First-principles data

r²SCAN gives Bi4Ru6O19 [P1] a net magnetization of 0.0 μB per atom.
r²SCAN predicts that Ir2ScBa3O9 [P6_3/mmc] (remark: the magnetic order is undecided) has a net magnetization of 0.1 μB per atom.
r²SCAN+rVV10 gives CoSbTe [P213] a net magnetization of 0.0 μB per atom.
HSE06 predicts that BiErSr2O6 [P2_1/c] (remark: 4f moments left out) has a net magnetization of 0.0 μB per atom.
r²SCAN+rVV10 gives HfY3Sb5 [P6_3/mcm] a net magnetization of 0.0 μB per atom.
HSE06 gives La3Sb5O12 [I-43m] a net magnetization of 0.0 μB per atom.
r²SCAN gives Lu2Co2P2N [C2/m] a net magnetization of 0.3 μB per atom.
r²SCAN+rVV10 gives rock-salt ScN [Fm-3m] a net magnetization of 0.0 μB per atom.
r²SCAN gives Ca4Zr4Ge7O28C [P1] a net magnetization of 0.0 μB per atom.
rev-vdW-DF2 predicts that ZrTiTe4 [P2/m] has a net magnetization of 0.0 μB per atom.
r²SCAN+rVV10 gives HgAg2SiTe3Se [Cm] a net magnetization of 0.0 μB per atom.
r²SCAN0 predicts that Al7MnY8O24 [P-1] (remark: the magnetic order is undecided) has a net magnetization of 0.1 μB per atom.